Computed values

At the LAK on r2SCAN geometries level, the 48 Ga atoms in amorphous phase of In-Ga-Zn-O with 1:4:1 cation stoichiometry (quenched, defect-free, sample ID 6) (remark: such values missed their lab check; a learned potential made the glass) shows a mean abs(C_Q) of Ga-71 over all sites of 16.2 MHz, an average magnitude of C_Q(⁷¹Ga) for the 36 Ga atoms bonded to 4 O of 16.4 MHz and an average magnitude of C_Q(⁷¹Ga) for the 11 Ga atoms bonded to 5 O of 15.2 MHz.
At the LAK on r2SCAN geometries level, the 14 Ga atoms in amorphous phase of In-Ga-Zn-O with 3:1:1 cation stoichiometry (quenched, defect-free, sample ID 6) (remark: such values missed their lab check; a learned potential made the glass) shows a mean abs(C_Q) of Ga-71 over all sites of 15.8 MHz, an average magnitude of C_Q(⁷¹Ga) for the 10 Ga atoms bonded to 4 O of 16.0 MHz and an average magnitude of C_Q(⁷¹Ga) for the 4 Ga atoms bonded to 5 O of 15.4 MHz.
At the r2SCAN with semicore states level, the 60 Ga atoms in indium gallium oxide (amorphous, 1 In per 5 Ga) (quenched, defect-free, sample ID 8) (remark: such values missed their lab check; a learned potential made the glass) shows a mean abs(C_Q) of Ga-71 over all sites of 18.0 MHz, an average magnitude of C_Q(⁷¹Ga) for the 34 Ga atoms bonded to 4 O of 19.6 MHz, an average magnitude of C_Q(⁷¹Ga) for the 23 Ga atoms bonded to 5 O of 15.9 MHz and an average magnitude of C_Q(⁷¹Ga) for the 3 Ga atoms bonded to 6 O of 16.0 MHz.
At the r2SCAN with semicore states level, the 6 Ga atoms in amorphous phase of In-Ga-Zn-O with 10:1:1 cation stoichiometry (quenched, defect-free, sample ID 6) (remark: such values missed their lab check; a learned potential made the glass) shows a mean abs(C_Q) of Ga-71 over all sites of 18.2 MHz and an average magnitude of C_Q(⁷¹Ga) for the 4 Ga atoms bonded to 4 O of 15.7 MHz.
At the r2SCAN with semicore states level, the 48 Ga atoms in gallium zinc oxide (amorphous, 2 Ga per 1 Zn) (quenched, defect-free, sample ID 5) (remark: such values missed their lab check; a learned potential made the glass) shows a mean abs(C_Q) of Ga-71 over all sites of 17.6 MHz, an average magnitude of C_Q(⁷¹Ga) for the 33 Ga atoms bonded to 4 O of 17.3 MHz and an average magnitude of C_Q(⁷¹Ga) for the 15 Ga atoms bonded to 5 O of 18.1 MHz.
At the r2SCAN with semicore states level, the 36 Ga atoms in gallium zinc oxide (amorphous, 1 Ga per 1 Zn) (quenched, defect-free, sample ID 6) (remark: such values missed their lab check; a learned potential made the glass) shows a mean abs(C_Q) of Ga-71 over all sites of 16.3 MHz, an average magnitude of C_Q(⁷¹Ga) for the 32 Ga atoms bonded to 4 O of 16.5 MHz and an average magnitude of C_Q(⁷¹Ga) for the 4 Ga atoms bonded to 5 O of 14.7 MHz.
At the LAK on r2SCAN geometries level, the 12 Ga atoms in amorphous In-Ga-Zn oxide (In:Ga:Zn = 4:1:1) (defect-free, quenched sample 6) (remark: such values missed their lab check; a learned potential made the glass) shows a mean abs(C_Q) of Ga-71 over all sites of 18.0 MHz, an average magnitude of C_Q(⁷¹Ga) for the 9 Ga atoms bonded to 4 O of 18.8 MHz and an average magnitude of C_Q(⁷¹Ga) for the 3 Ga atoms bonded to 5 O of 15.5 MHz.